rev-vdW-DF2 predicts that NiCl2 adsorbed on Al/Ni-terminated NiAl(110) has a shortest Ni(adsorbate)–Ni(surface) bond length of 2.49 angstrom, a minimum bond length from adsorbed-species nickel to surface aluminum of 2.65 angstrom, a minimum bond length from adsorbed-species chlorine to surface aluminum of 2.34 angstrom and a d_Ni–Cl of the adsorbed species of 2.15 angstrom.

rev-vdW-DF2 predicts that Ni(cyclo[CCHCHCHCH]) adsorbed on Ni(111) has a shortest Ni(adsorbate)–Ni(surface) bond length of 2.32 angstrom, a minimum bond length from adsorbed-species carbon to surface nickel of 1.96 angstrom, a d_Ni–C of the adsorbed species of 1.87 angstrom and a longest carbon-carbon bond length in the adsorbate of 1.47 angstrom.